Computed values

When a Ge dangling bond (backed by two Ge and one O) with P in place of the Ge near the interface of HfO2 on Ge(001) (0.3 Å into the Ge from interface 2, the lower (001) face of Ge against HfO2) is calculated with HISS (remark: one site in one model; not checked against measurements), the passivation reaction energy (negative if exothermic) exchanging atoms with black P and Ge (Fermi level at mid-gap of Ge) is -0.20 eV.